DFT results

TASK on r²SCAN+rVV10 geometries predicts that I-substituted 2H-MoS₂ (P63/mmc, 6.25% of the S sublattice, 2.3×10²¹ dopants/cm³) (periodically doped bulk layered solid, neutral dopants, cell held at the pristine r2SCAN+rVV10 size and shape, no spin-orbit interaction) (remark: not checked against measurements; its carriers are neither clearly free nor bound) has an energy of the conduction valley at K relative to the valley between Γ and K (undoped host) of -0.072 eV and a change on doping in the energy of the conduction valley at K relative to the valley between Γ and K of 0.269 eV.